crystal; system; method; work function φ [eV]
MoC (molybdenum carbide); (10-10) film, approx. thickness 10 Å, P instead of the outermost C; DFT-PBE; 5.0